1. gallium tantalum telluride (GaTa4Te8) (R3m), (11-20)-oriented surface: r2SCAN meta-GGA (remark: on (11−20), next to Ta) r2SCAN dissociative adsorption energy of CH4 (adjacent fragments) 0.17 eV
2. LaTmO2Te (I4mm): r2SCAN meta-GGA formation energy from the elements -3.27 eV atom⁻¹